Calculations on the gas-phase dissociation Hf(NMe2)2(OH) → Hf(NMe2)2 + OH with PBE0-D3(BJ)//ωB97X-D3(BJ) (remark: not checked against measurements) yield a bond dissociation energy at 0 K of 5.44 eV.

Calculations on the removal of one surface atom as MoF4(g) on F/Mo(100) with 5.1 F atoms nm⁻² adsorbed on the originally clean surface (0.79 nm² surface cell) with rev-vdW-DF2//r2SCAN+rVV10 (remark: not checked against measurements; an upper bound; r2SCAN+rVV10's magnetism here may be an artefact) yield an E_removal (easiest site found, any ligands from the surface) of 7.25 eV.

With ωB97X-D3(BJ), we obtain for gaseous InH2Cl⁻ (doublet, anion of: chlorodihydridoindium) a Hirshfeld charge on In of -0.07 e, a net charge on each H atom from Hirshfeld population analysis of -0.22 e, a Hirshfeld charge on Cl of -0.49 e, a Hirshfeld atomic spin population of indium of 0.78, a per-atom H Hirshfeld spin population of 0.08 and a Hirshfeld atomic spin population of chlorine of 0.06.

With ωB97M-V/SMD//B3LYP-D4, we obtain for the first intermediate on the reaction profile for Si-O bond breaking in water with H3PO4 as the etchant (SiO2 represented by the Si(OSiH3)3-OH cluster) (3 further explicit waters, etchant at 1 mol/L, associative path; at this point: adduct) a Si-O Wiberg bond order (bond to the leaving group) of 0.69, a central Si atomic charge (IAO) of 1.86 e and a leaving-oxygen IAO charge of -0.86 e.